{"formula": "Li₂CuSbS₄", "sg": "Pc", "case": "-1% biaxial strain in the (001) plane", "xc": "PBEsol", "median energy of the optical transitions [eV]": 4.133, "energy relative to the unstrained cell [meV/atom]": 0.924, "mean in-plane stress, positive in tension [GPa]": -0.629}
{"formula": "GdOH", "sg": "R-3m", "case": "+3% biaxial strain in the (0001) plane", "xc": "WC", "theoretical band gap [eV]": 1.90}
{"formula": "tin lead oxide Sn₃Pb₅O₈", "sg": "I4mm", "xc": "PBEsol", "theoretical smallest direct gap [eV]": 0.635}
{"formula": "europium iron cobalt carbide Eu₆FeCoC₈", "sg": "P-1", "xc": "PET-OMat-S (machine-learned potential)", "lowest optical phonon at the zone centre (negative if imaginary) [cm⁻¹]": -34.46}